Calculated properties

benitoite-type TiBaGe3O9; r²SCAN; bulk modulus B0 105 GPa
TiPd4In3 [P4/mmm]; r²SCAN; bulk modulus B0 141 GPa
CrRu4Al3 [P4/mmm]; r²SCAN; bulk modulus B0 224 GPa
Al7Mg2La3 [R-3m]; r²SCAN; bulk modulus B0 67 GPa